{"formula": "MgHgSe2", "sg": "Pmn21", "xc": "HSE06 hybrid DFT", "theoretical direct band gap [eV]": 1.364}
{"formula": "Nb₃Ti₄", "sg": "R3̄m", "xc": "PET-OMAD-S (machine-learned potential)", "remark": "doubtful: it relaxed to a cell whose proportions differ from the given one's by over 8%", "lowest q = 0 optical phonon frequency ν_opt (minus sign if imaginary) [cm-1]": 39.74}
{"formula": "AlFe₃V₂", "sg": "P4/mmm", "xc": "MACE-MPA-0 (machine-learned potential)", "volume per atom [A^3/atom]": 12}
{"formula": "MgBa₃O", "sg": "Pm3̄m", "case": "ε_biax = +1% in the (001) plane", "xc": "HSE06 hybrid DFT", "lowest q = 0 optical phonon frequency ν_opt (minus sign if imaginary) [cm-1]": -50.54}
{"formula": "V₃Se", "sg": "Pm3̄n", "xc": "GGA-PBEsol", "calculated density [g/cc]": 7.578, "average distance from each atom to its closest neighbor [Å]": 2.402, "lattice constant a [Å]": 4.666, "⟨d⟩ from the V site to its 14 NNs [Å]": 2.711}
{"formula": "CrNb₆", "sg": "C2/m", "case": "under uniaxial strain of -1% in the [100] direction", "xc": "r²SCAN+rVV10", "density of states N(E) averaged over approximately EF ± 0.2 eV [states/eV per atom]": 1.182, "strain-induced change in total energy [meV/atom]": 0.445, "σ_uniaxial (tensile > 0) [GPa]": -0.918}
{"formula": "Zn₄CdMgTe₆", "sg": "P3m1", "xc": "r2SCAN meta-GGA", "lowest q = 0 optical phonon frequency ν_opt (minus sign if imaginary) [cm-1]": 21.71, "Tr(κL)/3 at room temperature [W/m-K]": 6.403, "κL perpendicular to c at room temperature [W/m-K]": 7.323, "directionally averaged lattice thermal conductivity at room temperature without isotope scattering [W/m-K]": 6.596}
{"formula": "ordered KLiS₀.₅Se₀.₅", "sg": "P4mm", "xc": "GGA-PBEsol", "volume per atom [A^3/atom]": 22}
{"formula": "Cu₂NiSc₃", "sg": "Cmmm", "case": "ε_biax = +1.5% in the (001) plane", "xc": "HSE06 hybrid DFT", "density of states N(E) averaged over approximately EF ± 0.2 eV [states/eV per atom]": 0.494, "strain-induced change in total energy [meV/atom]": 3.991, "average in-plane normal stress (+ tensile, − compressive) [GPa]": 2.634}
{"formula": "TiIn₂ZnO₆", "sg": "R3", "case": "under uniaxial strain of -4.5% in the [0001] direction", "xc": "GGA-PBEsol", "lowest q = 0 optical phonon frequency ν_opt (minus sign if imaginary) [cm-1]": 118.8, "ε∞ (isotropic average)": 5.585, "mean long-wavelength refractive index": 2.363, "extraordinary minus ordinary refractive index": -0.174}
{"formula": "Pb₂CdAs₂", "sg": "R3̄m", "case": "at the lattice parameters of CdSn₂As₂", "xc": "HSE06 hybrid DFT", "theoretical band gap [eV]": 0.0}
{"formula": "ordered In₀.₂₅Al₀.₇₅P", "sg": "Amm2", "case": "under 1.5 GPa", "xc": "DFT-LDA", "theoretical band gap [eV]": 1.2}